- monoclinic MgZnWO5 (space group #15): hybrid DFT (HSE06) calculated band gap 4.68 eV
- triclinic Zn3Al4O9 (space group #2): hybrid DFT (HSE06) calculated band gap 4.92 eV
- orthorhombic Ac2HfO5 (space group #62): DFT (r2SCAN) calculated band gap 4.07 eV
- monoclinic VBO4 (space group #14): DFT (r2SCAN) calculated band gap 3.35 eV
- tetragonal RbCdAs (space group #129): an optimally tuned hybrid with spin-orbit coupling calculated band gap 0.76 eV
- cubic Mn15RuN16 (space group #229): DFT (r2SCAN) calculated band gap 0.00 eV
- orthorhombic Tb7BiO12 (space group #54): hybrid DFT (HSE06) (remark: 4f levels left out) calculated band gap 3.69 eV
- tetragonal LiMgBN2 (space group #119): hybrid DFT (HSE06) calculated band gap 3.84 eV
- In9Sn7PTe15 (space group R-3m): r2SCAN+rVV10 calculated band gap 0.00 eV
- tetragonal CaHfO3 (space group #105): hybrid DFT (HSE06) calculated band gap 5.99 eV
- monoclinic Cs5Rb10Cu15SbO4(AsO4)9 (space group #8): hybrid DFT (HSE06) calculated band gap 1.43 eV
- tetragonal Pr4O5 (space group #87): DFT (r2SCAN) (remark: 4f levels left out) calculated band gap 0.00 eV
- triclinic Hg2HfBr6 (space group #2): hybrid DFT (HSE06) calculated band gap 3.09 eV
- orthorhombic KHf2Se4 (space group #63): r2SCAN+rVV10 calculated band gap 0.00 eV
- rhombohedral Cs10LaIr9O30 (space group #166): DFT (r2SCAN) calculated band gap 0.30 eV
- MgS2O3 (space group Pnma): hybrid DFT (HSE06) calculated band gap 5.62 eV
- 4H-AlN: DFT (r2SCAN) calculated band gap 4.67 eV [experiment: AlN (4H, P63mc): band gap = 5.9 eV (film, 298 K, approximate value, epitaxial layer on 4H-SiC, reflectance spectra)]
- orthorhombic BeGaAsTe (space group #17): G0W0 with spin-orbit coupling calculated band gap 2.33 eV
- BaSrZrTiN4 (space group P4mm): hybrid DFT (HSE06) calculated band gap 2.05 eV
- Pb15PdZr4Ti12O48 (space group Cm): r2SCANh calculated band gap 3.24 eV
- orthorhombic CsCuHgSiS4 (space group #24): hybrid DFT (HSE06) calculated band gap 3.44 eV
- trigonal Ba3MgSi2O8 (space group #164): PBE0 calculated band gap 7.34 eV
- monoclinic Ca8HgGe15O40 (space group #6): r2SCANh calculated band gap 2.38 eV
- monoclinic BaHfV2O8 (space group #12): DFT (r2SCAN) calculated band gap 3.52 eV